Calculated properties

Q: What does B2GP-PLYP-D3(BJ)//ωB97X-D3(BJ) give for the gas-phase dissociative ionization e⁻ + MoF4Cl2 → MoF4Cl⁺ + Cl + 2 e⁻ (remark: not checked against measurements)?
A: The thermodynamic energy threshold E_thr at 0 K is 11.57 eV.

Q: What does PBE0-D3(BJ)//ωB97X-D3(BJ) give for the SiH3⁻ + OCH2CF3 channel of dissociative attachment to SiH3(OCH2CF3) in the gas phase (remark: not checked against measurements)?
A: The thermodynamic energy threshold E_thr at 0 K is 3.15 eV.

Task: estimate the B2GP-PLYP-D3(BJ)//ωB97X-D3(BJ) result for the gas-phase dissociative ionization e⁻ + Rh(C5Me5)(CO) → Rh(C5Me5) + CO⁺ + 2 e⁻ (remark: not checked against measurements; a ground state's spin is unsure).
Answer: thermodynamic energy threshold E_thr at 0 K 16.57 eV

Task: estimate the r2SCAN-D4//ωB97X-D3(BJ) result for the dissociation of an isolated RuI2(CO)4 molecule into RuI(CO)4 and I⁻ upon capture of a free electron (remark: not checked against measurements).
Answer: thermodynamic energy threshold E_thr at 0 K -0.94 eV

Task: estimate the ωB97M-V//ωB97X-D3(BJ) result for Cl⁺ fragment ion production via e⁻ + ZrH3Cl → ZrH3 + Cl⁺ + 2e⁻ in the gas phase (remark: not checked against measurements).
Answer: thermodynamic energy threshold E_thr at 0 K 18.26 eV

Task: estimate the PBE0-D3(BJ)//ωB97X-D3(BJ) result for the gas-phase ion-pair dissociation e⁻ + HfCl2(NH3) → HfCl(NH3)⁺ + Cl⁻ + e⁻ (remark: not checked against measurements).
Answer: thermodynamic energy threshold E_thr at 0 K 7.27 eV

Q: What does B2GP-PLYP-D3(BJ)//ωB97X-D3(BJ) give for the gas-phase dissociative ionization e⁻ + ZrF(OH) → Zr(OH)⁺ + F + 2 e⁻ (remark: not checked against measurements; a ground state's spin is unsure)?
A: The thermodynamic energy threshold E_thr at 0 K is 12.81 eV.

Q: What does CCSD(T)//ωB97X-D3(BJ) give for the gas-phase dissociative electron attachment e⁻ + GaH3(py) → GaH2(py)⁻ + H (py: pyridine) (remark: not checked against measurements; a ground state's spin is unsure)?
A: The thermodynamic energy threshold E_thr at 0 K is 2.81 eV.

Task: estimate the B2GP-PLYP-D3(BJ)//ωB97X-D3(BJ) result for the neutral F loss channel in DEA to gaseous C2F5Cl leaving CF2ClCF2⁻ as a loosely bound complex (parent molecule: chloropentafluoroethane) (remark: not checked against measurements).
Answer: thermodynamic energy threshold E_thr at 0 K 2.75 eV

Q: What does B2GP-PLYP-D3(BJ)//ωB97X-D3(BJ) give for the gas-phase dissociative ionization e⁻ + Zn(OH)(dmap) → Zn(dmap) + OH⁺ + 2 e⁻ (dmap: 1-dimethylamino-2-propoxo) (remark: not checked against measurements)?
A: The thermodynamic energy threshold E_thr at 0 K is 17.26 eV.

Q: What does r2SCAN-D4//ωB97X-D3(BJ) give for the gas-phase dissociative ionization e⁻ + Si(OH)3(OEt) → Si(OH)3⁺ + OEt + 2 e⁻ (remark: not checked against measurements; a structure keeps a stray imaginary mode)?
A: The thermodynamic energy threshold E_thr at 0 K is 11.78 eV.

Task: estimate the ωB97M-V//ωB97X-D3(BJ) result for the gas-phase ion-pair formation e⁻ + RuMe(CO) → Ru(CO)⁺ + CH3⁻ + e⁻ (remark: not checked against measurements).
Answer: thermodynamic energy threshold E_thr at 0 K 9.63 eV

Q: What does ωB97M-V//ωB97X-D3(BJ) give for the gas-phase dissociative ionization e⁻ + GeCl3(dmp) → GeCl3⁺ + dmp + 2 e⁻ (dmp: 3-dimethylaminopropyl) (remark: not checked against measurements)?
A: The thermodynamic energy threshold E_thr at 0 K is 11.90 eV.

Q: What does PBE0-D3(BJ)//ωB97X-D3(BJ) give for the gas-phase dissociative ionization e⁻ + GaMe3(SMe2) → GaMe2(SMe2)⁺ + CH3 + 2 e⁻ (remark: not checked against measurements)?
A: The thermodynamic energy threshold E_thr at 0 K is 8.06 eV.

Task: estimate the CCSD(T)//ωB97X-D3(BJ) result for the gas-phase dissociative ionization e⁻ + SiMe3(vinyl) → SiMe2(vinyl) + CH3⁺ + 2 e⁻ (remark: not checked against measurements).
Answer: thermodynamic energy threshold E_thr at 0 K 13.67 eV

Q: What does r2SCAN-D4//ωB97X-D3(BJ) give for I⁺ fragment ion production via e⁻ + TaOI → TaO + I⁺ + 2e⁻ in the gas phase (remark: not checked against measurements; includes a large, rough spin-orbit shift; a ground state's spin is unsure)?
A: The thermodynamic energy threshold E_thr at 0 K is 13.61 eV.